{"formula": "As1 Cd1 Ga1 Se1", "sg": "R3m, rhombohedral", "xc": "r2SCAN", "remark": "without LO-TO splitting", "highest Γ-point phonon frequency [cm^-1]": 245}
{"formula": "Cu1 Mn1 Ni1", "sg": "I4mm, tetragonal", "xc": "PBEsol", "formation energy per atom [eV/atom]": 0.07}
{"formula": "Al1 As2 In2 Sb1", "sg": "Cm, monoclinic", "xc": "PET-OMAD-S (machine-learned potential)", "arithmetic mean of the Voigt and Reuss shear moduli [GPa]": 25.19, "polycrystalline Young's modulus (Hill) [GPa]": 65.19, "Poisson's ratio νH in the Hill approximation": 0.294, "Vickers hardness predicted by an empirical model [GPa]": 3.804, "longitudinal wave speed cL in a polycrystal [km/s]": 4.082, "vt (polycrystal) [km/s]": 2.205}
{"formula": "Ir1 Mo3 Zr2", "sg": "R-3m, rhombohedral", "case": "[11-20]–[1-100] shear strain: +4.5%", "xc": "PET-MAD-S 1.6 (machine-learned potential)", "energy relative to the unstrained structure [meV per atom]": 7.165, "τ [GPa]": 2.925}